Within r2SCAN+U, Ba₂FeGdO₆ (Fm3̄m, No. 225) is found to have a separation of the two highest valence bands in the VBM spin channel of 0.00 eV.
Within r2SCAN+U, BCrNi₂O₅ (Pbam, No. 55) is found to have a separation of the two highest valence bands in the VBM spin channel of 0.27 eV.
Within r²SCAN, AgF₆KLi (C2, No. 5) is found to have a separation of the two highest valence bands in the VBM spin channel of 1.10 eV and an E_VBM − E_VBM(opposite spin) of 0.98 eV.
Within r2SCAN+rVV10, Rb2MnZr2Se6 (C2/m) is found to have a separation of the two highest valence bands in the VBM spin channel of 0.04 eV.
AgNa₂S₄U (P2/m, No. 10) was studied in r²SCAN, where its separation of the two highest valence bands in the VBM spin channel equals 0.42 eV.
Within r²SCAN, KLiMnS₂ (I4̄m2, No. 119) is found to have a separation of the two highest valence bands in the VBM spin channel of 0.68 eV.
SrAuF6 (C2/m) was studied in r²SCAN, where its separation of the two highest valence bands in the VBM spin channel equals 1.35 eV.
Within r2SCAN+U, CaCoO₃ (P2₁/m, No. 11) is found to have a separation of the two highest valence bands in the VBM spin channel of 0.00 eV.
Within r2SCAN+U, CsNaFeO3 (Cmcm) is found to have a separation of the two highest valence bands in the VBM spin channel of 0.00 eV.
AgZn2F6 (C2/m) was studied in r²SCAN, where its separation of the two highest valence bands in the VBM spin channel equals 0.29 eV.
FeLaO₄Ra (I4mm, No. 107) was studied in r2SCAN+U, where its separation of the two highest valence bands in the VBM spin channel equals 0.30 eV.
gamma-manganese(III) oxide hydroxide was studied in r2SCAN+U, where its separation of the two highest valence bands in the VBM spin channel equals 0.06 eV.
Within r2SCAN+rVV10, Cs₂MnS₄Si (Fddd, No. 70) is found to have a separation of the two highest valence bands in the VBM spin channel of 0.03 eV.
Within r²SCAN, BaCaMnS3 (Pnma) is found to have a separation of the two highest valence bands in the VBM spin channel of 0.00 eV.
GaLa₂NiSe₅ (Cmc2₁, No. 36) was studied in r²SCAN, where its separation of the two highest valence bands in the VBM spin channel equals 0.01 eV.
Ce3MgAlS7 (P63) was studied in r²SCAN, where its separation of the two highest valence bands in the VBM spin channel equals 0.00 eV and its E_VBM − E_VBM(opposite spin) equals 1.28 eV.
EuH₆MnNa (F4̄3m, No. 216) was studied in r²SCAN, where its separation of the two highest valence bands in the VBM spin channel equals 0.00 eV and its E_VBM − E_VBM(opposite spin) equals 1.57 eV.
NaCuInBr6 (C2) was studied in r2SCAN+rVV10, where its separation of the two highest valence bands in the VBM spin channel equals 0.27 eV.
Ag3US4 (P2/c) was studied in r²SCAN, where its separation of the two highest valence bands in the VBM spin channel equals 0.00 eV.
Within r²SCAN, AgF₅Ru (C2/c, No. 15) is found to have a separation of the two highest valence bands in the VBM spin channel of 0.23 eV.
Within r2SCAN+rVV10, CuInMn₂Se₄ (I4̄2m, No. 121) is found to have a separation of the two highest valence bands in the VBM spin channel of 0.00 eV.
Ca₂FeO₆Ta (P2₁/c, No. 14) was studied in r2SCAN+U, where its separation of the two highest valence bands in the VBM spin channel equals 0.00 eV.
Within r2SCAN+U, MnO₄Ti (P2₁/c, No. 14) is found to have a separation of the two highest valence bands in the VBM spin channel of 0.20 eV.
Cl₅CoMgRb (C2/c, No. 15) was studied in r2SCAN+U+rVV10, where its separation of the two highest valence bands in the VBM spin channel equals 0.00 eV.
Within r2SCAN+U, CoLi₃NaO₆Te (C2, No. 5) is found to have a separation of the two highest valence bands in the VBM spin channel of 0.10 eV.
Within r²SCAN, KEuPO4 (Pnma) is found to have a separation of the two highest valence bands in the VBM spin channel of 0.00 eV.
Ba₂La₂NiO₁₂Te₂ (R3̄, No. 148) was studied in r2SCAN+U, where its separation of the two highest valence bands in the VBM spin channel equals 0.00 eV.
Within r2SCAN+U, KNi₃O₁₁P₃ (P2₁/c, No. 14) is found to have a separation of the two highest valence bands in the VBM spin channel of 0.00 eV.
Sr3Th2PuAs6 (C2/m) was studied in r2SCAN+rVV10, where its separation of the two highest valence bands in the VBM spin channel equals 0.08 eV.
Within r2SCAN+U, Ca₂MnO₆Sb (P2₁/m, No. 11) is found to have a separation of the two highest valence bands in the VBM spin channel of 0.03 eV.
Co₄InO₈ (C2/m, No. 12) was studied in r2SCAN+U, where its separation of the two highest valence bands in the VBM spin channel equals 0.02 eV.
Li₄MnNbO₁₂W₂ (P1, No. 1) was studied in r2SCAN+U, where its separation of the two highest valence bands in the VBM spin channel equals 0.79 eV.